Simulation summary

At the hybrid DFT (HSE06) level, near-interface V_O in a SiO2/Si3N4 stack (0.4 Å from interface 2 in a-Si3N4, coordinated by 2 Si) (remark: one site in one model; a metastable level; the glass itself may hold the carrier; this method missed its lab check) shows a transition level above valence band of amorphous Si3N4 (+1/0) of 0.07 eV, a transition level below conduction band of amorphous Si3N4 (+1/0) of 4.37 eV, a transition level above valence band of amorphous SiO2 (+1/0) of 2.40 eV and a transition level below conduction band of amorphous SiO2 (+1/0) of 5.07 eV.